Crystal; Symmetry; System; Method; Remark; Result
overlayer of Al2O3 on (001)-oriented GaAs terminated by gallium atoms; -; "Ga atom (bonded to 1 O at 2.08 Å and 2 As at 2.62 to 2.66 Å; 0.0 Å from the defect's centre; 0.1 Å into the GaAs from the interface) at a Ga dangling bond (backed by two As and one O) (charge -1; 0.1 Å into the GaAs from the interface) in a stack"; PBEsol ΔSCF on HSE06 geometries; "atoms' shifts narrowly missed their lab check; one small model of the interface"; "core-level Ga 2p binding-energy shift (relative to the same atom without the defect) -0.92 eV; initial-state part of the Ga 2p shift (relative to the same atom without the defect) -0.98 eV; final-state (screening) part of the Ga 2p shift (relative to the same atom without the defect) 0.06 eV"
alpha-Al2O3; R-3c; C on Al's site next to Cl on O's site, charge +1, spin 1/2, about C1 symmetry, nucleus: O with 1 C at 1.40 Å and 3 Al at 1.95 to 2.18 Å, 1.4 Å from the atom with the most spin; HSE06; -; "isotropic ¹⁷O hyperfine coupling a -24.5 MHz; axial ¹⁷O hyperfine coupling b (A∥ = a + 2b) -9.92 MHz; quadrupole coupling eQVzz/h of ¹⁷O -9.21 MHz; field-gradient asymmetry η 0.23; net spin on the atom (in its Voronoi cell) 0.049 electrons; net s spin on the atom (in its PAW sphere) 0.003 electrons"
one Cl atom on isolated single-layer graphene with a 6-atom vacancy of one ring; -; -; RPBE-D3(0) on r2SCAN+rVV10 geometries; "barely checked against measurements; a lower site may be missing"; "binding energy (at its deepest site, against the free atom, positive if bound) 4.15 eV; energy relative to ½ Cl2 (at its deepest site) -2.85 eV; energy relative to an adatom on the pristine sheet (at its deepest site) -3.16 eV"
one Co adatom on 0.25 ML N/Pt(111); -; -; RPBE; "not checked against measurements; the added element's arrangement is assumed"; hopping diffusion barrier in the easiest direction 0.450 eV
bare Ir(111); -; "C atom (in C4H10AlO; bonded to 3 H and Al) of the adsorbed product of the step AlMe2(OiPr) → AlMe(OiPr)* + Me*, coverage 0.98 per nm²"; RPBE ΔSCF on r2SCAN+rVV10 geometries; "its lab check passed, but had no case like this; the product may have lower forms"; core-level C 1s binding energy (from the Fermi level, calibrated to one measured line) 283.16 eV
clean rutile TiO2(110) slab; -; ordered monolayer of the phosphonic acid C11H25O3P (R-PO(OH)2 → RPO3H* + H*, R = undecyl, H* on a surface anion), coverage 3.49 molecules nm⁻², 2 per surface cell; rev-vdW-DF2; "this kind of calculation missed its lab check; sensitive to the slab's thickness; such tilts were far too large; protons moved, so the layer isn't quite the equation's product"; mean tilt of the tails from the surface normal 52 degrees
c-BN:Sn (F-43m) with Sn_B on 6.25% of B sites, 5.3×10²¹ cm⁻³; -; neutral dopants arranged periodically, fixed undoped r2SCAN cell, without spin-orbit interaction; TASK on r2SCAN geometries; not checked against measurements; number of free electrons per dopant 1
adsorbate-free hexagonal La2O3(0001); -; etch step COF2(g) → COF (on 1 La and 1 O) + F (on 3 La), with the surface's La-O formed (COF2 breaking its C-F bond), simulation box with 1.20 nm² in-plane area; r2SCAN+rVV10; "the adsorbed state is a chemically bound adduct; the path starts from an adduct"; zero-point correction to the adsorption energy before reaction 0.04 eV